orthorhombic Hf3CuZn3 (Imm2) / r2SCAN / occupation n_5d per Hf atom: 3.4 / DOS-weighted average of E − E_F over occupied Hf 5d states: -1.82 eV / occupation n_3d per Cu atom: 9.7 / DOS-weighted average of E − E_F over occupied Cu 3d states: -3.42 eV / occupation n_3d per Zn atom: 9.9 / DOS-weighted average of E − E_F over occupied Zn 3d states: -7.29 eV
Cs2U3RuO12 (R-3m) / r2SCAN / occupation n_5p per Cs atom: 5.9 / VBM-referenced center of mass of the occupied Cs 5p partial DOS: -8.11 eV / occupation n_6d per U atom: 1.7 / VBM-referenced center of mass of the occupied U 6d partial DOS: -4.62 eV / occupation n_5f per U atom: 2.5 / VBM-referenced center of mass of the occupied U 5f partial DOS: -3.30 eV
hexagonal YAuSi (P-6m2) / r2SCAN / occupation n_4d per Y atom: 2.0 / DOS-weighted average of E − E_F over occupied Y 4d states: -2.53 eV / occupation n_5d per Au atom: 9.5 / DOS-weighted average of E − E_F over occupied Au 5d states: -5.61 eV / occupation n_3p per Si atom: 3.3 / DOS-weighted average of E − E_F over occupied Si 3p states: -2.89 eV
orthorhombic HfNiGe (Pnma) / r2SCAN / occupation n_5d per Hf atom: 3.1 / DOS-weighted average of E − E_F over occupied Hf 5d states: -2.82 eV / occupation n_3d per Ni atom: 8.9 / DOS-weighted average of E − E_F over occupied Ni 3d states: -2.34 eV / occupation n_4s per Ge atom: 1.3 / DOS-weighted average of E − E_F over occupied Ge 4s states: -9.79 eV
hexagonal Zr5GaSn3 (P6_3/mcm) / r2SCAN / occupation n_5s per Sn atom: 1.3 / DOS-weighted average of E − E_F over occupied Sn 5s states: -7.70 eV / occupation n_5p per Sn atom: 2.9 / DOS-weighted average of E − E_F over occupied Sn 5p states: -2.53 eV
tetragonal MgSc4S5 (I4/m) / r2SCAN / occupation n_3d per Sc atom: 2.0 / occupation n_3p per S atom: 4.9 / DOS-weighted average of E − E_F over occupied S 3p states: -5.64 eV
orthorhombic SrCa3Mn3TiO12 (Amm2) / r2SCAN+U / occupation n_3d per Mn atom: 4.8 / VBM-referenced center of mass of the occupied Mn 3d partial DOS: -4.44 eV / occupation n_3d per Ti atom: 2.0 / VBM-referenced center of mass of the occupied Ti 3d partial DOS: -3.74 eV / occupation n_2p per O atom: 5.1 / VBM-referenced center of mass of the occupied O 2p partial DOS: -2.65 eV
Rb5EuMo4O16 (P2/m) / r2SCAN / occupation n_4d per Mo atom: 3.4 / VBM-referenced center of mass of the occupied Mo 4d partial DOS: -3.41 eV / occupation n_2p per O atom: 4.8 / VBM-referenced center of mass of the occupied O 2p partial DOS: -1.75 eV
tetragonal ScZrRuCu (P4mm) / r2SCAN / occupation n_3d per Sc atom: 1.8 / DOS-weighted average of E − E_F over occupied Sc 3d states: -2.07 eV / occupation n_4d per Zr atom: 3.0 / DOS-weighted average of E − E_F over occupied Zr 4d states: -2.58 eV / occupation n_4d per Ru atom: 7.5 / DOS-weighted average of E − E_F over occupied Ru 4d states: -2.51 eV
BiInS (Pnma) / r2SCAN+rVV10 / occupation n_5p per In atom: 1.5 / occupation n_3p per S atom: 4.7 / VBM-referenced center of mass of the occupied S 3p partial DOS: -3.22 eV
Sc6RhBi2 (P-62m) / r2SCAN / occupation n_6p per Bi atom: 4.0 / DOS-weighted average of E − E_F over occupied Bi 6p states: -3.28 eV
monoclinic Fe2RhPt2 (C2/m) / r2SCAN / occupation n_3d per Fe atom: 6.5 / DOS-weighted average of E − E_F over occupied Fe 3d states: -3.53 eV / occupation n_4d per Rh atom: 8.4 / DOS-weighted average of E − E_F over occupied Rh 4d states: -2.61 eV / occupation n_5d per Pt atom: 9.0 / DOS-weighted average of E − E_F over occupied Pt 5d states: -3.71 eV
rhombohedral CaAu4In2Al (R-3m) / r2SCAN / occupation n_3p per Al atom: 2.3 / DOS-weighted average of E − E_F over occupied Al 3p states: -4.73 eV
CsBiVI6 (P312) / r2SCAN+U+rVV10 / occupation n_5p per Cs atom: 6.0 / VBM-referenced center of mass of the occupied Cs 5p partial DOS: -8.13 eV / occupation n_6s per Bi atom: 2.0 / VBM-referenced center of mass of the occupied Bi 6s partial DOS: -10.64 eV / occupation n_6p per Bi atom: 2.3 / occupation n_3d per V atom: 3.7
Cu2O(AsO4) (Pnnm) / r2SCAN / occupation n_3d per Cu atom: 9.1 / DOS-weighted average of E − E_F over occupied Cu 3d states: -2.60 eV / occupation n_4s per As atom: 0.5 / DOS-weighted average of E − E_F over occupied As 4s states: -9.61 eV / occupation n_4p per As atom: 1.2 / DOS-weighted average of E − E_F over occupied As 4p states: -5.70 eV
BaZnBe2(BO3)2F2 (P-3) / r2SCAN / occupation n_2p per O atom: 5.0 / VBM-referenced center of mass of the occupied O 2p partial DOS: -2.85 eV / occupation n_2p per F atom: 5.7 / VBM-referenced center of mass of the occupied F 2p partial DOS: -3.60 eV
orthorhombic Zr8Co3Au (C222) / r2SCAN / occupation n_4d per Zr atom: 3.1 / DOS-weighted average of E − E_F over occupied Zr 4d states: -1.57 eV / occupation n_3d per Co atom: 7.9 / DOS-weighted average of E − E_F over occupied Co 3d states: -1.98 eV / occupation n_5d per Au atom: 9.4 / DOS-weighted average of E − E_F over occupied Au 5d states: -5.95 eV
orthorhombic Rb2F3 (Cmc2_1) / r2SCAN / occupation n_4p per Rb atom: 6.0 / VBM-referenced center of mass of the occupied Rb 4p partial DOS: -7.71 eV / occupation n_2p per F atom: 5.6 / VBM-referenced center of mass of the occupied F 2p partial DOS: -1.43 eV
tetragonal Y2ZnAl2 (P4/mbm) / r2SCAN / occupation n_4d per Y atom: 2.2 / DOS-weighted average of E − E_F over occupied Y 4d states: -1.44 eV / occupation n_3d per Zn atom: 9.9 / DOS-weighted average of E − E_F over occupied Zn 3d states: -7.13 eV / occupation n_3p per Al atom: 2.5 / DOS-weighted average of E − E_F over occupied Al 3p states: -2.14 eV
orthorhombic Sc2HfPt3Ge3 (Amm2) / r2SCAN / occupation n_3d per Sc atom: 1.9 / DOS-weighted average of E − E_F over occupied Sc 3d states: -2.49 eV / occupation n_5d per Hf atom: 3.1 / DOS-weighted average of E − E_F over occupied Hf 5d states: -2.86 eV / occupation n_5d per Pt atom: 9.0 / DOS-weighted average of E − E_F over occupied Pt 5d states: -4.09 eV
orthorhombic La4SbTeSe2 (Imma) / r2SCAN+rVV10 / occupation n_5d per La atom: 2.1 / occupation n_4f per La atom: 0.2 / DOS-weighted average of E − E_F over occupied La 4f states: -2.13 eV / occupation n_5s per Sb atom: 1.5 / DOS-weighted average of E − E_F over occupied Sb 5s states: -9.31 eV / occupation n_5p per Sb atom: 3.7
orthorhombic Zr5Sn2Si2 (Cmce) / r2SCAN / occupation n_4d per Zr atom: 3.2 / DOS-weighted average of E − E_F over occupied Zr 4d states: -1.88 eV / occupation n_5s per Sn atom: 1.4 / DOS-weighted average of E − E_F over occupied Sn 5s states: -7.68 eV / occupation n_5p per Sn atom: 2.9 / DOS-weighted average of E − E_F over occupied Sn 5p states: -2.41 eV
triclinic C4H5IN4O2 (P-1) / r2SCAN+rVV10 / occupation n_2p per N atom: 2.7 / VBM-referenced center of mass of the occupied N 2p partial DOS: -5.03 eV / occupation n_5p per I atom: 4.7 / VBM-referenced center of mass of the occupied I 5p partial DOS: -1.26 eV
monoclinic La8IrAg2 (C2/m) / r2SCAN / occupation n_5d per La atom: 2.3 / DOS-weighted average of E − E_F over occupied La 5d states: -1.28 eV / occupation n_4f per La atom: 0.1 / DOS-weighted average of E − E_F over occupied La 4f states: -1.28 eV / occupation n_5d per Ir atom: 7.9 / DOS-weighted average of E − E_F over occupied Ir 5d states: -2.85 eV